| Formula | Symmetry | Case | Method | Remark | Result |
|---|---|---|---|---|---|
| amorphous In2O3 | - | O atom (neighbours In at 2.10 Å (which has 5 O), In at 2.25 Å (6 O), In at 2.25 Å (6 O), In at 2.30 Å (6 O)), defect-free, quenched sample 1 | r²SCAN ΔSCF | not checked against measurements; a learned potential made the glass | core-level O 1s binding-energy shift (relative to its element's mean in the defect-free film) -0.01 eV |
| (110) surface of molybdenum with a 2×1 superstructure of oxygen in threefold hollows at half-monolayer coverage | - | O atom (in Cl3MoO; bonded to Mo) of reacted MoOCl4 (split into Cl3MoO (on Mo and O) and Cl (on Mo)), surface concentration Γ = 0.89 nm⁻² | r²SCAN ΔSCF on r²SCAN+rVV10 geometries | not checked against measurements; other products may be lower | core-level O 1s binding-energy shift (relative to O bonded to Mo in gaseous MoOCl4, after adding the adsorbate-free surface's work function) -3.61 eV; initial-state part of the O 1s shift (relative to O bonded to Mo in gaseous MoOCl4, after adding the adsorbate-free surface's work function) -1.19 eV; final-state (screening) part of the O 1s shift (relative to O bonded to Mo in gaseous MoOCl4, after adding the adsorbate-free surface's work function) -2.42 eV |
| amorphous In-Ga-Zn-O (In:Ga:Zn = 1:1:2) | - | O atom (neighbours Zn at 1.92 Å (which has 4 O), In at 2.13 Å (5 O), Ga at 2.16 Å (4 O), In at 2.21 Å (6 O); 2.45 Å from the defect) at an O vacancy (charge 0; the missing O was bonded to 2 Ga and 1 Zn; nearest metals Ga at 1.6 Å, Ga at 1.6 Å, Zn at 2.4 Å, Zn at 3.2 Å and Zn at 3.6 Å) | LAK ΔSCF on r²SCAN geometries | not checked against measurements; a learned potential made the glass | core-level O 1s binding-energy shift (relative to its element's mean in the defect-free film) 0.25 eV |
| amorphous InGaZnO4 of low density (5.24 g/cm³) | - | O atom (neighbours Ga at 1.87 Å (which has 5 O), Zn at 1.96 Å (4 O), In at 2.10 Å (5 O)), defect-free, quenched sample 4 | LAK ΔSCF on r²SCAN geometries | not checked against measurements; a learned potential made the glass | core-level O 1s binding-energy shift (relative to its element's mean in the defect-free film) -0.47 eV |
| amorphous In-Ga-Zn-O (In:Ga:Zn = 1:2:1) | - | random atom, defect-free | HSE06 ΔSCF on r²SCAN geometries | not checked against measurements; a learned potential made the glass | core-level O 1s binding-energy shift (relative to its element's mean in the defect-free film, highest of 32 sites) 0.96 eV; scatter (1σ) of the core-level O 1s binding-energy shift (over 32 sites) 0.45 eV; core-level O 1s binding-energy shift (relative to its element's mean in the defect-free film, mean over the 3 sites where it's bonded to 2 Ga and 1 Zn) 0.02 eV; core-level O 1s binding-energy shift (relative to its element's mean in the defect-free film, mean over the 4 sites where it's bonded to 2 In and 1 Ga) -0.31 eV; core-level O 1s binding-energy shift (relative to its element's mean in the defect-free film, mean over the 4 sites where it's bonded to 2 In, 1 Ga and 1 Zn) -0.02 eV; core-level O 1s binding-energy shift (relative to its element's mean in the defect-free film, mean over the 5 sites where it's bonded to 1 In and 2 Ga) 0.30 eV |
| TiN(001)/amorphous HfO2/TiN(001) with an excess of 5.2 O atoms nm⁻² | - | O atom (bonded to 3 Hf at 2.13 to 2.18 Å and 1 La at 3.04 Å; bonded to the added La; 4.8 Å into the amorphous HfO2 from the electrode's outer plane) at La on Hf's site (2.9 Å into the amorphous HfO2 from the electrode's outer plane) in a stack | r²SCAN ΔSCF | atoms' shifts narrowly missed their lab check; one small model of the interface; the stack has a lower, rebuilt form; includes a wider rearrangement of the stack; atoms move off their sites; the shift's zero is unsure by a few tenths of an eV | core-level O 1s binding-energy shift (relative to the mean line 3 to 5.5 Å from the metal in the amorphous HfO2 without the defect) 0.20 eV |
| amorphous In-Ga-Zn oxide (In:Ga:Zn = 3:1:1) | - | O atom (neighbours Ga at 1.84 Å (which has 3 O), Ga at 2.02 Å (5 O), In at 2.05 Å (5 O); 2.91 Å from the defect) at an O vacancy holding one H (charge -1; as H on metal; the missing O was bonded to 2 In and 1 Ga; nearest metals Ga at 1.9 Å, In at 2.2 Å, In at 2.5 Å, In at 3.5 Å and In at 3.7 Å) | HSE06 ΔSCF on r²SCAN geometries | not checked against measurements; a learned potential made the glass; it may ionize in a larger cell; metals trap two of the electrons, and in HSE06 such forms are almost never as stable as charge +1; without the cell's charged background, about 0.2 eV higher per unit of positive charge | core-level O 1s binding-energy shift (relative to its element's mean in the defect-free film) -0.31 eV |
| TaN(001)/amorphous HfO2/TaN(001) with an excess of 4.8 O atoms nm⁻² | - | O atom (bonded to 3 Hf at 2.09 to 2.15 Å; 1.9 Å from the defect's centre; 4.3 Å into the amorphous HfO2 from the electrode's outer plane) at an O vacancy (3.8 Å into the amorphous HfO2 from the electrode's outer plane) in a stack | PBEsol ΔSCF on r²SCAN geometries | atoms' shifts narrowly missed their lab check; one small model of the interface; the stack has a lower, rebuilt form | core-level O 1s binding-energy shift (relative to the same atom without the defect) 0.36 eV; initial-state part of the O 1s shift (relative to the same atom without the defect) 0.42 eV; final-state (screening) part of the O 1s shift (relative to the same atom without the defect) -0.06 eV |
| bare InP(110) surface | - | O atom (bonded to H and C; donating an H bond to O) of intact adsorbed acetylacetone (enol), surface concentration Γ = 0.68 nm⁻² | PBEsol ΔSCF on r²SCAN+rVV10 geometries | not checked against measurements; less sure, as electrons probably drifted into a level that the hole pulls down | core-level O 1s binding-energy shift (relative to O bonded to H and C in gaseous Hacac) -0.28 eV |
| amorphous In-Ga-Zn-O (In:Ga:Zn = 2:1:1) | - | O atom (neighbours In at 2.08 Å (which has 5 O), In at 2.16 Å (6 O), In at 2.19 Å (6 O); 2.93 Å from the defect) at an O vacancy holding one H (charge -1; as H on metal; the missing O was bonded to 1 In and 2 Ga; nearest metals Ga at 1.8 Å, In at 2.1 Å, Ga at 2.7 Å, In at 3.2 Å and Zn at 3.3 Å) | LAK ΔSCF on r²SCAN geometries | not checked against measurements; a learned potential made the glass; it may ionize in a larger cell; metals trap two of the electrons, and in HSE06 such forms are almost never as stable as charge +1; includes a lasting rearrangement of the glass; without the cell's charged background, about 0.2 eV higher per unit of positive charge | core-level O 1s binding-energy shift (relative to its element's mean in the defect-free film) -0.88 eV |
| fluorinated monoclinic HfO2(-111) with a surface F density of 18.3 × 10¹⁴ cm⁻² | - | O atom (bonded to H and C; donating an H bond to F, donating an H bond to O) of intact adsorbed hexafluoroacetylacetone (enol), surface concentration Γ = 0.76 nm⁻² | HSE06 ΔSCF on r²SCAN+rVV10 geometries | not checked against measurements; the surface is metastable, as it has a lower form; a bond of the surface opens | core-level O 1s binding-energy shift (relative to O bonded to H and C in gaseous Hhfac) 0.17 eV |
| OH-terminated α-cristobalite SiO2(101) bearing 4.9 single Si–OH groups per square nanometer | - | O atom (in C7H19HfN2O; bonded to C and Hf; accepting an H bond from O) of the adsorbed product of the step O-Hf(NEtMe)3* + MeOH → O-Hf(NEtMe)2(OMe)* + HNEtMe (earlier: Hf(NEtMe)4 binds at O-H and loses NEtMe as HNEtMe), surface concentration Γ = 0.61 nm⁻² | r²SCAN ΔSCF on r²SCAN+rVV10 geometries | not checked against measurements; the product may have lower forms | core-level O 1s binding-energy shift (relative to O bonded to H and C in gaseous MeOH) -2.31 eV; initial-state part of the O 1s shift (relative to O bonded to H and C in gaseous MeOH) 0.04 eV; final-state (screening) part of the O 1s shift (relative to O bonded to H and C in gaseous MeOH) -2.35 eV |
| amorphous In-Ga-Zn-O (In:Ga:Zn = 3:1:2) | - | O atom (neighbours Zn at 2.04 Å (which has 4 O), In at 2.07 Å (6 O), In at 2.24 Å (5 O), In at 2.29 Å (5 O); 2.71 Å from the defect) at an O vacancy (charge 0; the missing O was bonded to 3 In; nearest metals In at 1.3 Å, In at 1.9 Å, In at 2.6 Å, In at 3.6 Å and Zn at 3.8 Å) | LAK ΔSCF on r²SCAN geometries | not checked against measurements; a learned potential made the glass | core-level O 1s binding-energy shift (relative to its element's mean in the defect-free film) -0.24 eV |
| amorphous Al2O3 on monolayer MoS2 | - | O atom (bonded to 1 H at 0.95 Å and 2 Al at 1.77 to 1.98 Å; 3.0 Å from the defect's centre; 2.2 Å into the amorphous Al2O3 from the interface) at an O dangling bond (backed by one Al) with F in place of the O (charge 0; 0.8 Å into the amorphous Al2O3 from the interface) in a stack | HSE06 ΔSCF on HSE06+D3(BJ) geometries | atoms' shifts narrowly missed their lab check; one small model of the interface | core-level O 1s binding-energy shift (relative to the mean line inside the amorphous Al2O3 without the defect) 1.59 eV |
| HfO2 with an interfacial layer of SiO2 on Si0.75Ge0.25(001) strained to match silicon | - | O atom (bonded to 2 Si at 1.61 to 1.64 Å with an angle of 124°; 2.4 Å into the amorphous SiO2 from the SiO2/HfO2 interface nearest the channel's lower face) in a stack | HSE06 ΔSCF | atoms' shifts narrowly missed their lab check; one small model of the interface; the alloy is an ordered stand-in | core-level O 1s binding-energy shift (relative to the mean line inside the amorphous SiO2 on the channel's upper face) -0.21 eV |
| non-crystalline In-Zn oxide of metal composition In:Zn = 2:1 | - | O atom (neighbours Zn at 1.96 Å (which has 4 O), In at 2.16 Å (5 O), In at 2.31 Å (5 O), In at 2.38 Å (6 O); 2.37 Å from the defect) at an O vacancy (charge +2; the missing O was bonded to 4 In; nearest metals In at 2.0 Å, In at 2.1 Å, In at 2.3 Å, In at 2.6 Å and In at 3.4 Å) | HSE06 ΔSCF on r²SCAN geometries | not checked against measurements; a learned potential made the glass; without the cell's charged background, about 0.2 eV higher per unit of positive charge | core-level O 1s binding-energy shift (relative to its element's mean in the defect-free film) 0.04 eV |
| SiO2 on (001) silicon | - | O atom (bonded to 1 B at 1.37 Å and 1 Si at 1.61 Å with an angle of 129°; bonded to the added B; 4.2 Å into the amorphous SiO2 from the interface) at a Si dangling bond (backed by three O) with B in place of the Si (charge 0; 3.3 Å into the amorphous SiO2 from the interface) in a stack | r²SCAN ΔSCF on HSE06 geometries | atoms' shifts narrowly missed their lab check; one small model of the interface | core-level O 1s binding-energy shift (relative to the mean line inside the amorphous SiO2 without the defect) -0.05 eV |
| AlN(0001) surface with 3/4 of the topmost Al atoms terminated by NH2 and the remaining 1/4 by NH3 | - | O atom (in CHO2, which has no bond to the surface; bonded to C; accepting 2 H bonds from N; one of 2 alike) of reacted HCOOH (split into CHO2 (with no bond to the surface) and H (on N)), surface concentration Γ = 1.00 nm⁻² | PBEsol ΔSCF on r²SCAN+rVV10 geometries | not checked against measurements; the slab has an unscreened polarization field; other products may be lower | core-level O 1s binding-energy shift (relative to O bonded to C in gaseous HCOOH) -4.06 eV |
| wurtzite ZnO | P6_3mc | lithium-for-zinc substitution complexed with hydrogen in an interstitial position, charge 0, atom: O with 1 H at 0.97 Å and 3 Zn at 2.04 Å, 1.0 Å from the defect | r²SCAN ΔSCF | such values missed their lab check | core-level O 1s binding-energy shift (relative to the perfect crystal) 2.04 eV; initial-state part of the O 1s shift (relative to the perfect crystal) 1.27 eV; final-state (screening) part of the O 1s shift (relative to the perfect crystal) 0.77 eV |
| cubic Y2O3 | Ia-3 | vacancy of O, charge +2, atom: O with 4 Y at 2.17 to 2.50 Å, 2.9 Å from the defect | PBEsol ΔSCF on r²SCAN geometries | such values missed their lab check | core-level O 1s binding-energy shift (relative to the perfect crystal) 0.70 eV |
| amorphous In-Ga-Zn oxide (In:Ga:Zn = 1:3:2) | - | O atom (of a hydroxyl; neighbours Zn at 1.91 Å (which has 5 O), In at 2.10 Å (5 O); H at 0.981 Å; 0.98 Å from the defect) at interstitial H (charge -1; as a hydroxyl; nearest metals Zn at 2.4 Å, In at 2.7 Å, Ga at 2.7 Å, Zn at 2.7 Å and In at 2.8 Å) | LAK ΔSCF on r²SCAN geometries | a learned potential made the glass; metals trap two of the electrons, and in HSE06 such forms are almost never as stable as charge +1; includes a lasting rearrangement of the glass; without the cell's charged background, about 0.2 eV higher per unit of positive charge | core-level O 1s binding-energy shift (relative to its element's mean in the defect-free film) 0.20 eV |
| non-crystalline In-Zn oxide of metal composition In:Zn = 1:5 | - | O atom (of a hydroxyl; neighbours Zn at 1.96 Å (which has 4 O), Zn at 2.03 Å (4 O), In at 2.46 Å (4 O); H at 0.976 Å; 0.98 Å from the defect) at interstitial H (charge -1; as a hydroxyl; nearest metals Zn at 2.3 Å, Zn at 2.4 Å, Zn at 2.4 Å, Zn at 2.5 Å and In at 2.8 Å) | LAK ΔSCF on r²SCAN geometries | a learned potential made the glass; it may ionize in a larger cell; metals trap two of the electrons, and in HSE06 such forms are almost never as stable as charge +1; without the cell's charged background, about 0.2 eV higher per unit of positive charge | core-level O 1s binding-energy shift (relative to its element's mean in the defect-free film) 1.21 eV |
| bare (0001) surface of α-Al2O3 | - | O atom (bonded to H and C) of intact adsorbed HCOOH, surface concentration Γ = 0.73 nm⁻² | HSE06 ΔSCF on r²SCAN+rVV10 geometries | not checked against measurements; at best metastable, as a reacted form is lower; less sure, as electrons probably drifted into a level that the hole pulls down | core-level O 1s binding-energy shift (relative to O bonded to H and C in gaseous HCOOH) 0.73 eV |
| amorphous Ga-Zn oxide (Ga:Zn = 1:1) | - | O atom (neighbours Ga at 1.85 Å (which has 4 O), Ga at 1.92 Å (4 O), Ga at 2.01 Å (5 O), Zn at 2.22 Å (4 O); 2.58 Å from the defect) at an O vacancy (charge +2; the missing O was bonded to 1 Ga and 3 Zn; nearest metals Ga at 2.1 Å, Zn at 2.2 Å, Zn at 2.2 Å, Zn at 2.2 Å and Ga at 3.0 Å) | HSE06 ΔSCF on r²SCAN geometries | not checked against measurements; a learned potential made the glass; includes a lasting rearrangement of the glass; without the cell's charged background, about 0.2 eV higher per unit of positive charge | core-level O 1s binding-energy shift (relative to its element's mean in the defect-free film) 0.74 eV |
| rutile GeO2 | P4_2/mnm | aluminum-for-germanium substitution, charge -1, atom: O with 2 Ge at 1.85 to 1.86 Å and 1 Al at 1.88 Å, 1.9 Å from the defect | HSE06 ΔSCF on r²SCAN geometries | such values missed their lab check | core-level O 1s binding-energy shift (relative to the perfect crystal) -0.73 eV |
| amorphous In-Ga-Zn-O (In:Ga:Zn = 3:2:1) | - | O atom (of a hydroxyl; neighbours Zn at 2.05 Å (which has 5 O), In at 2.16 Å (6 O), In at 2.63 Å (6 O); H at 0.975 Å; 0.97 Å from the defect) at interstitial H (charge +1; as a hydroxyl; nearest metals Zn at 2.4 Å, Ga at 2.5 Å, In at 2.6 Å, In at 2.9 Å and Ga at 3.0 Å) | r²SCAN ΔSCF | a learned potential made the glass; without the cell's charged background, about 0.2 eV higher per unit of positive charge | core-level O 1s binding-energy shift (relative to its element's mean in the defect-free film) 1.18 eV |
| HfO2/SiO2 bilayer on (001) silicon | - | O atom (bonded to 1 Si at 1.66 Å and 1 Hf at 1.99 Å with an angle of 130°; 2.7 Å from the defect's centre; 2.6 Å into the amorphous SiO2 from the SiO2/HfO2 interface nearest the channel's lower face) at an O vacancy (charge 0; 2.2 Å into the amorphous SiO2 from the Si/SiO2 interface at the channel's lower face) in a stack | r²SCAN ΔSCF on HSE06 geometries | atoms' shifts narrowly missed their lab check; one small model of the interface | core-level O 1s binding-energy shift (relative to the mean line inside the amorphous SiO2 on the channel's upper face without the defect) -1.61 eV |
| adsorbate-free Ir(111) | - | O atom (bonded to S) of intact adsorbed SO2, surface concentration Γ = 0.98 nm⁻² | r²SCAN ΔSCF on r²SCAN+rVV10 geometries | not checked against measurements | core-level O 1s binding-energy shift (relative to O bonded to S in gaseous SO2, after adding the adsorbate-free surface's work function) -4.34 eV; initial-state part of the O 1s shift (relative to O bonded to S in gaseous SO2, after adding the adsorbate-free surface's work function) -0.83 eV; final-state (screening) part of the O 1s shift (relative to O bonded to S in gaseous SO2, after adding the adsorbate-free surface's work function) -3.51 eV |
| amorphous In-Ga-Zn-O (In:Ga:Zn = 5:1:6) | - | O atom (neighbours In at 2.06 Å (which has 6 O), In at 2.07 Å (5 O), Zn at 2.25 Å (5 O), In at 2.27 Å (6 O)), no defects, quench #1 | r²SCAN ΔSCF | not checked against measurements; a learned potential made the glass | core-level O 1s binding-energy shift (relative to its element's mean in the defect-free film) -0.47 eV |
| amorphous In-Ga-Zn-O (In:Ga:Zn = 4:1:1) | - | O atom (neighbours Ga at 1.85 Å (which has 5 O), In at 2.03 Å (4 O), In at 2.14 Å (6 O)), no defects, quench #2 | HSE06 ΔSCF on r²SCAN geometries | not checked against measurements; a learned potential made the glass | core-level O 1s binding-energy shift (relative to its element's mean in the defect-free film) 0.05 eV |
| Si2N2O on (001) silicon | - | O atom (bonded to 2 Si at 1.63 to 1.65 Å with an angle of 110°; 3.6 Å into the amorphous Si2N2O from the interface) in a stack | r²SCAN ΔSCF on HSE06 geometries | atoms' shifts narrowly missed their lab check; one small model of the interface | core-level O 1s binding-energy shift (relative to the mean line inside the amorphous Si2N2O) -0.12 eV |
| Ru(0001) surface with a monolayer of hydrogen adsorbed at fcc hollow sites | - | O atom (in HO4Ru; bonded to Ru, and to 3 Ru of the surface) of reacted RuO4 (turned into HO4Ru (with H from the slab, on Ru)), surface concentration Γ = 0.99 nm⁻² | PBEsol ΔSCF on r²SCAN+rVV10 geometries | not checked against measurements; other products may be lower | core-level O 1s binding-energy shift (relative to O bonded to Ru in gaseous RuO4, after adding the adsorbate-free surface's work function) -3.28 eV |